formula & space group & system & theory & remark & result \\
\hline
HF on the 2×1 reconstructed Si(100) surface terminated by one F per dimer atom & - & molecular adsorption, coverage 0.85 nm⁻² & HSE06-D3//r2SCAN+rVV10 & not checked against measurements & adsorbate binding energy Eb (more negative = stronger binding) -0.32 eV \\
amorphous SiO2 with 4.1 OH per nm² & - & etch step (*O)3SiF + HF(g) → (*O)2SiF2 + *OH (HF breaking the Si-O back bond, with a neighbouring group of the surface as the proton's relay), at a site where one Si atom starts bonded to F at 1.58, O at 1.60, O at 1.61, O at 1.63 Å, 1.45 nm² cell & RPBE//r2SCAN+rVV10 & not checked against measurements; one patch of a glass that a learned potential made; one site of one small amorphous model; the reference surface relaxed to a lower form; the surface is metastable, as it has a lower form & E_ads before reaction (negative = bound) -0.17 eV; energy of the product relative to the separated reactants -1.37 eV \\
non-crystalline In–Ga–Zn oxide with [In]:[Ga]:[Zn] = 2:1:1 & - & O atom (bonded to 2 In and 2 Zn at 2.00 to 2.44 Å), non-defective cell, melt-quench realization 6 & LAK on r2SCAN geometries & such values missed their lab check; a learned potential made the glass & ¹⁷O NMR quadrupolar coupling parameter C_Q 3.16 MHz \\
gaseous Y(thd)3 & - & thd: 2,2,6,6-tetramethyl-3,5-heptanedionato & PBE0-D3(BJ) & - & magnitude of the dipole moment 0.64 D; energy of the highest occupied molecular orbital -6.44 eV; calculated E_gap (HOMO-LUMO) 5.22 eV; E_ZPE 2220.8 kJ/mol; standard absolute molar entropy, 298 K 1144 J/(mol K); harmonic frequency of the mode with the highest IR intensity 1632 cm-1 \\
the gas-phase reaction TiCp(NH2)3 → TiCp(NH2)2 + NH2 & - & - & ωB97M-V//PBE0-D3(BJ) & not checked against measurements; unsure, as CCSD(T) disagrees & bond-breaking enthalpy at 298 K 296.2 kJ/mol; ΔGr at 298 K and 1 bar 242 kJ/mol; ΔGr at 500 K and 1 bar 206 kJ/mol; ΔGr at 700 K and 1 bar 170 kJ/mol \\
unsupported 6-cation-layer slab model of the rutile (P42/mnm) TiO2 (110) surface & - & no adsorbates & r2SCAN+rVV10 & not checked against measurements & mean Bader charge of the cations in cation layer 1, counted inward from the surface and averaged over the two faces 2.31 e; mean Bader charge of the cations in cation layer 2, counted inward from the surface and averaged over the two faces 2.35 e; mean Bader charge of the cations in cation layer 3, counted inward from the surface and averaged over the two faces 2.35 e \\
gas-phase dissociative electron attachment e⁻ + LaCl2(NHMe) → LaCl2⁻ + NHMe & - & - & PBE0-D3(BJ)//ωB97X-D3(BJ) & not checked against measurements & 0 K thermochemical threshold energy 2.67 eV \\
Ruddlesden-Popper Sr3Zr2O7 & - & (001) film at +2% biaxial strain, space group Cmc21, the ideal Ruddlesden-Popper cell's axes a ≤ b & PBEsol on r2SCAN+rVV10 geometries & not checked against measurements & average BEC of O along a -2.68 e; average Born effective charge of O along the b axis -2.68 e; mean Z*cc(O) -2.65 e \\
clean TiN(100) & - & reaction Mo(NMe2)4 → C8H23MoN4* + H* (by C-H scission, on the surface's metal atoms; Mo(NMe2)4 = tetrakis(dimethylamido)molybdenum) at a full inhibitor layer of aniline (bound by aniline → C6H6N* + ½ H2; 4.5 per nm²), simulation cell cross-section 1.78 nm² & optB88-vdW//r2SCAN+rVV10 & not checked against measurements; from a constrained structure, not a true saddle; the inhibitors move aside, over an unknown barrier & transition-state energy referenced to the reactants at infinite separation 3.48 eV; ΔETS = ETS(with inhibitor) − ETS(without inhibitor), best site on each surface 6.15 eV \\
a-Al2O3 with an areal fluorine density of 7.2×10¹⁴ cm⁻² & - & reaction Al(CH3)* + 2 F* → Al vacancy + AlF2(CH3)(g) at a top Al atom (originally bonded to 2 O and 2 F), 1.11 nm^2 surface supercell & RPBE//r2SCAN+rVV10 & not checked against measurements; one patch of a glass that a learned potential made; the surface is metastable, as it has a lower form & desorption energy (E_des) of the etch product 1.55 eV \\
gaseous SiF2 & - & name: silicon difluoride & r2SCAN-D4//ωB97X-D3(BJ) & not checked against measurements & E(neutral) − E(anion) with both at the neutral equilibrium geometry 0.37 eV; vertical photodetachment energy of the anion 0.65 eV \\
H interstitial near the amorphous HfO2/amorphous InGa3Zn2O8 interface & - & on the a-InGa3Zn2O8 side, 0.9 Å from interface 2, bonds: 1 O at charge +1, 1 Hf and 2 Zn at charge -1 & TASK & one site in one model; shallow levels aren't counted & charge state stable throughout the band gap of amorphous InGa3Zn2O8 1 e \\
am-In2O3 & - & O atom (bonded to 4 In; 3.63 Å from the defect) at interstitial H (charge -1; as a hydroxyl; nearest metals In at 2.6 Å, In at 2.7 Å, In at 3.0 Å, In at 3.1 Å and In at 3.2 Å) & r2SCAN meta-GGA & such values missed their lab check; a learned potential made the glass; it may ionize in a larger cell; metals trap two of the electrons, and in HSE06 such forms are almost never as stable as charge +1; includes a lasting rearrangement of the glass & ¹⁷O NMR quadrupolar coupling parameter C_Q -1.49 MHz; η (EFG) 0.63 \\
neutral He atom interacting with a neutral N atom in vacuum & - & lowest electronic state found, unrestricted calculation & scalar-relativistic r2SCAN & - & difference between the numbers of majority- and minority-spin electrons at 0.25 Å 1; difference between the numbers of majority- and minority-spin electrons at 0.3 Å 1; difference between the numbers of majority- and minority-spin electrons at 0.35 Å 1; difference between the numbers of majority- and minority-spin electrons at 0.4 Å 1; difference between the numbers of majority- and minority-spin electrons at 0.45 Å 1; difference between the numbers of majority- and minority-spin electrons at 0.5 Å 1 \\
bare Ru(0001) & - & reaction HfCp2Cl2 → C10H9Cl2Hf* + H* (by C-H scission; HfCp2Cl2 = dichlorobis(cyclopentadienyl)hafnium) at a full inhibitor layer of acetylacetone (enol) (bound by Hacac → C5H7O2* + ½ H2; 2.5 per nm²), 1.57 nm² cell & r2SCAN+rVV10 & not checked against measurements; an unconfirmed saddle; the inhibitors move aside, over an unknown barrier & transition-state energy referenced to the reactants at infinite separation 0.77 eV; energy barrier with respect to the adsorbed state 1.73 eV; ΔETS = ETS(with inhibitor) − ETS(without inhibitor), best site on each surface 2.87 eV \\
single Na atom on free-standing ML 1T-PtSe2 with a top-bottom Se vacancy pair at the shortest possible separation & - & transition state for permeation through the layer & r2SCAN+rVV10 & - & absolute out-of-plane displacement from the sheet mid-plane 0.70 Å; Na Bader charge 0.82 e; Hirshfeld magnetic moment of Na 0.01 μ_B; net magnetic moment (spin) 1 μ_B; shortest Na-Pt distance 2.65 Å; shortest Na-Se distance 3.00 Å \\
GaP & - & Sn_Ga center, charge +1, defect conc. 1E20 cm-3, w/o free-carrier scattering & PBEsol (partly with r2SCAN force constants) + T-matrix and Boltzmann transport & the same calculation in r2SCAN missed its lab check on dopants that give free carriers; the defect's scattering is probably a little low & mode-averaged phonon-defect scattering rate at ν = 0.5 THz 0.0063 ns⁻¹; mode-averaged phonon-defect scattering rate at ν = 1 THz 0.13 ns⁻¹; mode-averaged phonon-defect scattering rate at ν = 1.5 THz 1.1 ns⁻¹; mode-averaged phonon-defect scattering rate at ν = 2 THz 11 ns⁻¹; mode-averaged phonon-defect scattering rate at ν = 3 THz 30 ns⁻¹ \\
the gas-phase protolysis Pt(MeCp)(CH3)3 + CH3OH → Pt(CH3O)(CH3)3 + MeCpH & - & MeCpH: 1-methylcyclopentadiene & ωB97M-V//ωB97X-D3(BJ) & this method missed its lab check on transition metals' reaction enthalpies & molar reaction enthalpy ΔrH at T = 298 K 152.0 kJ/mol; Gibbs free energy change for the reaction at 100 °C and 1 bar 141.7 kJ/mol; Gibbs free energy change for the reaction at 200 °C and 1 bar 138.8 kJ/mol; Gibbs free energy change for the reaction at 300 °C and 1 bar 136.0 kJ/mol; Gibbs free energy change for the reaction at 400 °C and 1 bar 133.3 kJ/mol \\
non-crystalline In–Ga–Zn oxide with [In]:[Ga]:[Zn] = 1:3:6 & - & O atom (bonded to 1 In, 1 Ga and 1 Zn; 2.76 Å from the defect) at an O vacancy holding one H (charge +1; as H on metal; the missing O was bonded to 1 In, 1 Ga and 2 Zn; nearest metals Ga at 1.9 Å, Zn at 2.0 Å, Zn at 2.4 Å, In at 2.8 Å and Zn at 3.6 Å) & LAK on r2SCAN geometries & such values missed their lab check; a learned potential made the glass & ¹⁷O NMR quadrupolar coupling parameter C_Q 4.13 MHz \\
monoclinic Cs3Cu8Se6 & No. 12 & r2SCAN-relaxed structure, b < c < a & DFT (PBEsol) & - & ⟨vF⟩ 2.54 ×10⁵ m/s \\
F_O in a-InGaZnO4 (cooling rate 270 K/ps) & - & O site originally coordinated by Ga (1.88 Å), two In (2.08 and 2.36 Å) and Zn (2.28 Å) & r2SCAN meta-GGA & a learned potential made the glass; not checked against measurements; one site in one model & reaction energy ΔE for V_O (charge 0) + ½F2 → filled site (charge +1) with EF at the conduction band minimum (negative if favourable) -4.13 eV; reaction energy ΔE for V_O (charge +2) + ½F2 → filled site (charge +1) with EF at the conduction band minimum (negative if favourable) -4.31 eV \\
zinc-blende SiGe & F-43m & C on Si's site next to a vacancy of Si, an ordered alloy, net spin 0 μB at charge 0 and 1 μB at charge -1 & r2SCAN meta-GGA & the same atoms are lower as another defect; the spin is unsure; the carrier changes its orbital on the way; from an extrapolated curve; such barriers missed their lab check, and real ones can be far lower & electron capture barrier Eb (classical, CCD, initial charge state q = 0) 1.04 eV \\
junction of one Al-terminated and one Al2-terminated θ-CuAl2(110) electrode separated by a layer of F with an areal density of 11.5 atoms nm⁻² & - & written bottom/top, parallel close-packed rows & LAK + Landauer transport & the same calculation in r2SCAN missed its lab check on sharp joins of pure metals; an idealized interface; may not be converged; a lower structure may exist & RA product 10.9 fΩ m²; electron reflection coefficient R (mean) 90.6 %; Landauer G/A 0.08314 ×10¹⁵ S/m² \\
non-crystalline In–Ga–Zn oxide with [In]:[Ga]:[Zn] = 5:1:3 & - & In atom (bonded to 6 O; 2.69 Å from the defect) (the lower in coupling of 2 such) at interstitial H (charge +1; as a hydroxyl; nearest metals Zn at 2.2 Å, Ga at 2.5 Å, In at 2.7 Å, In at 2.7 Å and In at 2.7 Å) & r2SCAN meta-GGA & such values missed their lab check, which had only other elements; a learned potential made the glass; the structure isn't a minimum in HSE06; the sign means little, as η is near 1 & ¹¹⁵In NMR quadrupolar coupling parameter C_Q 95 MHz; η (EFG) 1 \\
SiBrCl3 adspecies on the Si termination of Mo3Si(110) & - & - & r2SCAN+rVV10//rev-vdW-DF2 & the same calculation in rev-vdW-DF2 missed its lab check; an adsorbed state has a lower form, perhaps behind a barrier & adsorption energy ΔE_ads (exothermic negative) -0.55 eV; formation energy (gas-phase reference states: HCl, SiH4, HBr, H2) -3.81 eV \\
4H-SiC & - & S_C center, ground-state configuration in each charge state & r2SCAN meta-GGA & not checked against measurements & defect relaxation volume for q = 0 11.2 Å3; rate of change of formation energy with (001) in-plane biaxial tensile strain at charge 0 -315 meV/%; strain derivative of the defect formation energy for uniaxial stress along [100] (tensile strain positive), charge state 0, minimum over defect orientations -140 meV/%; maximum ∂E_form/∂ε over orientations, uniaxial tension along [100] with lateral relaxation, charge state 0 -98 meV/% \\
transfer of the cyclic CCHCHCHCHCH ligand from adsorbed Mo(cyclo[CCHCHCHCHCH])(C6H6) to the Mo(110) surface, giving Mo(C6H6)* and cyclo[CCHCHCHCHCH]* & - & - & rev-vdW-DF2 & the barrier may be too low, as DFT didn't follow the whole path; the barrier may be far too high, as the path may not begin at the reactant's lowest pose & TS Mo···C distance (bond cleavage) 3.45 Å; ν‡ (magnitude of the imaginary frequency, fixed slab) 59 cm-1; q_Bader(ads) at the TS -1.02 e; ΔZPE‡ (forward) 0.12 eV \\
cyclo[CH2CH2CH2CHCH] adsorbed on N-terminated ε-TaN(10-11) & - & - & detailed balance with unit sticking on optB88-vdW//rev-vdW-DF2 & the same calculation in rev-vdW-DF2 missed its lab check on binding energies & log₁₀ of the desorption rate coefficient in s⁻¹ at 200 °C -2.9; log₁₀ of the desorption rate coefficient in s⁻¹ at 300 °C 0.8; log₁₀ of the desorption rate coefficient in s⁻¹ at 400 °C 3.3 \\
W in place of Si at the WSi2(110) (tetragonal) / TaN(0001) (WC-type, Ta-terminated) coincidence interface & - & preferred site, one antisite defect in every 0.71 nm², 4:9 surface cells coincident, 0.2° twist, TaN lattice strained by 3.1% and 2.3% & r2SCAN meta-GGA & an idealized interface, with no sites tried inside the TaN & d_min(W-Si) at the antisite atom 2.56 Å; d_min(W-Ta) at the antisite atom 2.66 Å; minimum W-W interatomic distance measured from the antisite atom 2.66 Å; q_Bader(W antisite) -0.06 e; V_Voronoi of the W antisite atom 14.9 Å3 \\
m-HfO2 & - & Sn_Hf center, spin magnetic moments of 1 and 0 μB in charge states -1 and -2, respectively & HSE06 hybrid DFT & one charge is never the lowest (negative U); the host also self-traps holes; such barriers missed their lab check, and real ones can be far lower & Marcus barrier height for hole trapping at the defect with charge -2 2.23 eV \\
reaction Al(EtCp)I* → Al(EtCp)* + I* on Al/Co-terminated CoAl(110) & - & - & optB88-vdW//rev-vdW-DF2 & the same calculation in rev-vdW-DF2 missed its lab check; an earlier saddle may be higher & reaction barrier measured from the adsorbed reactant 0.53 eV \\
cleavage of the Si-N bond in Si(OH)3-NH2 (Si3N4 cluster model) by aqueous HF in the presence of H3PO4 & - & 1 M pre-complexed etchant, +3 explicit H2O, associative route & PBE0-D3(BJ)/SMD//B3LYP-D4 & this method missed its lab check & ΔG of the reactant complex vs. separated reactants (25 °C) -19.7 kJ/mol; ΔG at 25 °C from the separated reactants to the first transition state (Si–F bond formation with hydrogen transfer) 1.3 kJ/mol; G(adduct intermediate) − G(separated reactants) at 25 °C -46.1 kJ/mol; ΔG‡(TS2) with respect to the separated reactants for Si–N bond scission at 25 °C -19.3 kJ/mol; Gibbs free energy change from the separated reactants to the product complex at 25 °C -84.0 kJ/mol \\